DFT results

PBEsol gives MgSc2N (space group P63/mmc) a D(E) averaged from about 0.2 eV below to about 0.2 eV above E_F of 0.961 states/eV per atom, a second-order elastic constant C11 of 166.9 GPa, a second-order elastic constant C12 of 64.53 GPa, a second-order elastic constant C13 of 25.07 GPa, a second-order elastic constant C33 of 150.7 GPa and a second-order elastic constant C44 of -2.76 GPa. PBEsol gives the (100) surface plane of tetragonal La₂Pd₂In (space group P4/mbm, no. 127) (7.8 Å film) (remark: doubtful) a D(E) averaged from about 0.2 eV below to about 0.2 eV above E_F of 0.725 states/eV per atom. r²SCAN predicts that the (110) surface plane of tetragonal La₄YIn₅ (space group P4/mmm, no. 123) (8.1 Å film) (remark: doubtful: the cell's symmetry or starting geometry may have kept it from a lower structure) has a D(E) averaged from about 0.2 eV below to about 0.2 eV above E_F of 1.260 states/eV per atom. TASK predicts that the (100) surface plane of tetragonal YIr₂P₂ (space group P4/nmm, no. 129) (4.1 Å film) has a D(E) averaged from about 0.2 eV below to about 0.2 eV above E_F of 0.691 states/eV per atom. PBEsol predicts that the (110) surface plane of cubic YRhSb (space group F4̄3m, no. 216) (6.9 Å film) has a D(E) averaged from about 0.2 eV below to about 0.2 eV above E_F of 0.851 states/eV per atom. HSE12 gives B2 ScPt (space group Pm3̄m, no. 221) a D(E) averaged from about 0.2 eV below to about 0.2 eV above E_F of 0.436 states/eV per atom and a mean Fermi speed of 9.864 10⁵ m/s. PBEsol gives the (010) surface plane of orthorhombic HfMoN₂ (space group Pnma, no. 62) (7.5 Å film) a D(E) averaged from about 0.2 eV below to about 0.2 eV above E_F of 0.425 states/eV per atom. HSE12s gives orthorhombic LaFeSi₂ (space group Cmcm, no. 63) a D(E) averaged from about 0.2 eV below to about 0.2 eV above E_F of 0.364 states/eV per atom. vdW-DF-C09 gives the (110) surface plane of half-Heusler TiNiSb (10.4 Å film) a D(E) averaged from about 0.2 eV below to about 0.2 eV above E_F of 0.666 states/eV per atom. PBEsol gives hexagonal Hf₂CSb (space group P6₃/mmc, no. 194) a D(E) averaged from about 0.2 eV below to about 0.2 eV above E_F of 0.454 states/eV per atom. r²SCAN gives WRhPt (space group Imm2) a D(E) averaged from about 0.2 eV below to about 0.2 eV above E_F of 0.548 states/eV per atom and a mean Fermi speed of 6.138 10⁵ m/s. LDA predicts that tetragonal Ru₃CoAl₄ (space group I4/mmm, no. 139) has a D(E) averaged from about 0.2 eV below to about 0.2 eV above E_F of 0.667 states/eV per atom.